- diamond cubic Si [Fd-3m], C on Si's site next to Te on Si's site, charge +1, spin 1/2, about C3v symmetry, nucleus: Te with 3 Si at 2.58 Å, part of the defect, 2.97 Å from the atom with the most spin: r²SCAN on HSE06 geometries (remark: sensitive to the k-mesh; rough, as it's sensitive to the k-mesh; the isotropic part lacks core polarization; in a test radical the isotropic part was over 25% off the all-electron value) isotropic ¹²⁵Te hyperfine coupling a -1445 MHz, anisotropic ¹²⁵Te hyperfine constant b (A∥ = a + 2b) -37.3 MHz